compound, space group, system, expt., functional, result
PdWS₃Se, P3m1, -, -, rev-vdW-DF2, crystallographic density D_x 6.756 g/cm³; average nearest-neighbor distance ⟨d_NN⟩ 2.433 Å; cell length a 3.390 Å; c-axis length 11.50 Å; average of the 6 shortest interatomic distances from the Pd site 2.431 Å
HfZrGe₂O₈, C2/m, -, -, GGA-PBE, "crystallographic density D_x 6.611 g/cm³; average nearest-neighbor distance ⟨d_NN⟩ 1.961 Å; cell length a 9.407 Å; length of lattice vector b 6.163 Å; c-axis length 4.706 Å; ∠(a, c) of the conventional cell 91.23 degrees"
lanthanum platinum silver germanide (La₂PtAgGe₂), P6̄m2, -, -, GGA-PBEsol, crystallographic density D_x 8.995 g/cm³; average nearest-neighbor distance ⟨d_NN⟩ 2.781 Å; cell length a 4.477 Å; c-axis length 7.722 Å; average of the 3 shortest interatomic distances from the Ag site 2.585 Å
Zn₄Sb₂S, P4/mmm, -, -, GGA-PBE, crystallographic density D_x 5.421 g/cm³; average nearest-neighbor distance ⟨d_NN⟩ 2.713 Å; cell length a 5.514 Å; c-axis length 5.411 Å; average of the 6 shortest interatomic distances from the Sb site 2.740 Å
tin zirconium titanium oxide (SnZrTi₂O₈), P4̄m2, -, -, GGA-PBEsol, crystallographic density D_x 5.731 g/cm³; average nearest-neighbor distance ⟨d_NN⟩ 1.974 Å; cell length a 3.470 Å; c-axis length 10.44 Å; average of the 4 shortest interatomic distances from the Sn site 2.008 Å
tungsten platinum sulfide (WPtS₄), P6̄m2, -, -, PBE+D3(BJ), crystallographic density D_x 7.782 g/cm³; average nearest-neighbor distance ⟨d_NN⟩ 2.423 Å; cell length a 3.243 Å; c-axis length 11.88 Å; average of the 6 shortest interatomic distances from the Pt site 2.419 Å
SnPb3SSe2Te, Fmmm, -, -, GGA-PBEsol, crystallographic density D_x 7.720 g/cm³; average nearest-neighbor distance ⟨d_NN⟩ 2.991 Å; cell length a 8.610 Å; length of lattice vector b 12.27 Å; c-axis length 17.23 Å
MoSSe, P-6m2, -, -, PBE+D3(BJ), crystallographic density D_x 6.212 g/cm³; average nearest-neighbor distance ⟨d_NN⟩ 2.464 Å; cell length a 3.210 Å; average of the 6 shortest interatomic distances from the Mo site 2.464 Å
scandium gallium aluminum nitride (Sc₂Ga₂AlN₅), R3m, -, -, GGA-PBEsol, crystallographic density D_x 5.464 g/cm³; average nearest-neighbor distance ⟨d_NN⟩ 2.133 Å; cell length a 3.045 Å; c-axis length 37.05 Å; average of the 6 shortest interatomic distances from the Ga site 2.135 Å
cobalt iodide (CoI₂), R3̄m, -, "CoI2 (α, P-3m1): density = 5.584 g/cm³", rev-vdW-DF2, crystallographic density D_x 6.495 g/cm³; average nearest-neighbor distance ⟨d_NN⟩ 2.650 Å; cell length a 3.836 Å; c-axis length 18.82 Å; average of the 6 shortest interatomic distances from the Co site 2.650 Å
In₂GaPSb₂, P3m1, -, -, GGA-PBEsol, crystallographic density D_x 5.388 g/cm³; average nearest-neighbor distance ⟨d_NN⟩ 2.609 Å; cell length a 4.362 Å; c-axis length 10.73 Å; average of the 4 shortest interatomic distances from the P site 2.607 Å
BC8 Sn, -, uniaxial strain ∥ [001]: +1%, unstrained Sn (I41/amd): density = 7304 kg/m³ (293 K), GGA-PBEsol, crystallographic density D_x 6.255 g/cm³; average nearest-neighbor distance ⟨d_NN⟩ 2.851 Å; shortest Sn–X distance (X in the first shell) 2.851 Å; first-shell Sn bond distance (max.) 2.857 Å; average transverse strain -0.308 %